Simulation summary

We ran HSE on a cobalt substitutional in c-Si (charge -2, spin 3/2, about Td symmetry, nucleus: Si with 4 Si at 2.36 Å, 5.44 Å from the atom with the most spin, mean of 6 alike) (remark: sensitive to the k-mesh; the isotropic part lacks core polarization) and found that its isotropic HFCC of ²⁹Si is -0.32 MHz and its axial spin-dipolar term b of the ²⁹Si A-tensor (A∥ = a_iso + 2b) is -0.09 MHz. We ran r2SCAN on HSE06 geometries on boron on the carbon site complexed with oxygen at an interstitial site in 4H-SiC (4H polytype, charge +2, spin 1/2, on the quasi-cubic site of C, about Cs symmetry, nucleus: Si with 3 C at 1.84 to 1.86 Å and 1 B at 1.96 Å, 1.96 Å from the atom with the most spin, mean of 2 alike) (remark: the isotropic part lacks core polarization) and found that its isotropic HFCC of ²⁹Si is -22.8 MHz and its axial spin-dipolar term b of the ²⁹Si A-tensor (A∥ = a_iso + 2b) is -17.9 MHz. When a silicon vacancy complexed with hydrogen at an interstitial site in alpha-quartz SiO2 (charge -2, spin 1/2, about C1 symmetry, nucleus: Si with 4 O at 1.58 to 1.64 Å, 3.71 Å from the atom with the most spin) is calculated with r2SCAN on HSE06 geometries (remark: the isotropic part lacks core polarization), the isotropic HFCC of ²⁹Si is -14.7 MHz and the axial spin-dipolar term b of the ²⁹Si A-tensor (A∥ = a_iso + 2b) is -1.78 MHz. When titanium on the silicon site complexed with hydrogen at an interstitial site in β-Si3N4 in P6_3/m, No. 176 (charge -2, spin 1/2, about Cs symmetry, nucleus: Si with 4 N at 1.63 to 1.76 Å, 3.02 Å from the atom with the most spin, mean of 2 alike) is calculated with HSE (remark: the isotropic part lacks core polarization), the isotropic HFCC of ²⁹Si is -1.65 MHz and the axial spin-dipolar term b of the ²⁹Si A-tensor (A∥ = a_iso + 2b) is 0.66 MHz. When silicon on the hafnium site in zircon-type HfSiO4 (charge +2, spin 1, about C1 symmetry, nucleus: Si with 5 O at 1.70 to 1.91 Å and 1 Si at 2.52 Å, part of the defect, 2.68 Å from the atom with the most spin) is calculated with DD-PBE0 on HSE06 geometries (remark: a lower, rearranged state exists; the isotropic part lacks core polarization), the isotropic HFCC of ²⁹Si is 0.58 MHz and the axial spin-dipolar term b of the ²⁹Si A-tensor (A∥ = a_iso + 2b) is -0.27 MHz.